Calculated properties

According to r2SCAN molecular dynamics, one impact of a neutral 25 eV He atom on monolayer of MoS2 (incident along the normal, on a line that passes 1.44 Å from S at the top and 1.89 Å from S at the top, slab at 0 K) (remark: not checked against measurements; one trajectory, not a mean) has a kinetic energy of the transmitted He of 24.12 eV, a share of its energy that the transmitted He keeps of 96.5 %, an exit angle of the transmitted He (from the normal) of 6 degrees and a scattering angle of the transmitted He (from its incident direction) of 6 degrees.